## gas-phase reaction Fe(CO)4(CNMe) → Fe(CO)4 + CNMe, CNMe: methyl isocyanide
a collision-limit estimate on PBE0-D3(BJ) results
remark: not checked against measurements; a ground state's spin is unsure
log10 of an upper bound on the high-pressure rate constant in s⁻¹ (200 °C): -0.7
log10 of an upper bound on the high-pressure rate constant in s⁻¹ (300 °C): 2.7
log10 of an upper bound on the high-pressure rate constant in s⁻¹ (400 °C): 5.2

## the gas-phase reaction Y(C5Me5)3 → Y(C5Me5)2 + C5Me5
a collision-limit estimate on ωB97M-V//PBE0-D3(BJ) results
remark: not checked against measurements
log10 of an upper bound on the high-pressure rate constant in s⁻¹ (200 °C): -2.7
log10 of an upper bound on the high-pressure rate constant in s⁻¹ (300 °C): 1.9
log10 of an upper bound on the high-pressure rate constant in s⁻¹ (400 °C): 5.2

## gas-phase reaction SbMe2(iPr) → SbMe2 + iPr
a collision-limit estimate on r2SCAN-D4//PBE0-D3(BJ) results
remark: not checked against measurements
log10 of an upper bound on the high-pressure rate constant in s⁻¹ (200 °C): -1.9
log10 of an upper bound on the high-pressure rate constant in s⁻¹ (300 °C): 1.9
log10 of an upper bound on the high-pressure rate constant in s⁻¹ (400 °C): 4.5

## gas-phase reaction [Sr(OiPr)2]2 → 2 Sr(OiPr)2
a collision-limit estimate on ωB97M(2)//PBE0-D3(BJ) results
remark: not checked against measurements
log10 of an upper bound on the high-pressure rate constant in s⁻¹ (200 °C): -7.0
log10 of an upper bound on the high-pressure rate constant in s⁻¹ (300 °C): -1.9
log10 of an upper bound on the high-pressure rate constant in s⁻¹ (400 °C): 1.6

## gas-phase reaction WF5(OEt) → WF5 + OEt
a collision-limit estimate on r2SCAN-D4//PBE0-D3(BJ) results
remark: not checked against measurements
log10 of an upper bound on the high-pressure rate constant in s⁻¹ (200 °C): -23.2
log10 of an upper bound on the high-pressure rate constant in s⁻¹ (300 °C): -15.6
log10 of an upper bound on the high-pressure rate constant in s⁻¹ (400 °C): -10.3

## gas-phase reaction ZrCpH3 → ZrCpH2 + H
a collision-limit estimate on CCSD(T)//PBE0-D3(BJ) results
remark: not checked against measurements
log10 of an upper bound on the high-pressure rate constant in s⁻¹ (200 °C): -17.8
log10 of an upper bound on the high-pressure rate constant in s⁻¹ (300 °C): -11.8
log10 of an upper bound on the high-pressure rate constant in s⁻¹ (400 °C): -7.6

## gas-phase reaction SiMe3(NiPr2) → SiMe3 + NiPr2
a collision-limit estimate on ωB97M(2)//PBE0-D3(BJ) results
remark: not checked against measurements
log10 of an upper bound on the high-pressure rate constant in s⁻¹ (200 °C): -22.7
log10 of an upper bound on the high-pressure rate constant in s⁻¹ (300 °C): -15.3
log10 of an upper bound on the high-pressure rate constant in s⁻¹ (400 °C): -10.1

## gas-phase reaction AlH3(NH3) → AlH3 + NH3
a collision-limit estimate on PBE0-D3(BJ) results
remark: not checked against measurements
log10 of an upper bound on the high-pressure rate constant in s⁻¹ (200 °C): 3.9
log10 of an upper bound on the high-pressure rate constant in s⁻¹ (300 °C): 6.1
log10 of an upper bound on the high-pressure rate constant in s⁻¹ (400 °C): 7.6

## gas-phase reaction SnH3(OiPr) → SnH3 + OiPr
a collision-limit estimate on PBE0-D3(BJ) results
remark: not checked against measurements
log10 of an upper bound on the high-pressure rate constant in s⁻¹ (200 °C): -15.8
log10 of an upper bound on the high-pressure rate constant in s⁻¹ (300 °C): -9.9
log10 of an upper bound on the high-pressure rate constant in s⁻¹ (400 °C): -5.7

## gas-phase reaction [ZnHI]2 → 2 ZnHI
a collision-limit estimate on PBE0-D3(BJ) results
remark: not checked against measurements
log10 of an upper bound on the high-pressure rate constant in s⁻¹ (200 °C): 8.9
log10 of an upper bound on the high-pressure rate constant in s⁻¹ (300 °C): 10.3
log10 of an upper bound on the high-pressure rate constant in s⁻¹ (400 °C): 11.2

## gas-phase reaction Co(dmamp)3 → Co(dmamp)2 + dmamp, dmamp: 1-dimethylamino-2-methyl-2-propoxo
a collision-limit estimate on ωB97M(2)//PBE0-D3(BJ) results
remark: not checked against measurements; a ground state's spin is unsure
log10 of an upper bound on the high-pressure rate constant in s⁻¹ (200 °C): 7.2
log10 of an upper bound on the high-pressure rate constant in s⁻¹ (300 °C): 9.5
log10 of an upper bound on the high-pressure rate constant in s⁻¹ (400 °C): 11.1

## gas-phase reaction BCl2(NCO) → BCl2 + NCO
a collision-limit estimate on PBE0-D3(BJ) results
remark: not checked against measurements
log10 of an upper bound on the high-pressure rate constant in s⁻¹ (200 °C): -41.8
log10 of an upper bound on the high-pressure rate constant in s⁻¹ (300 °C): -31.3
log10 of an upper bound on the high-pressure rate constant in s⁻¹ (400 °C): -23.9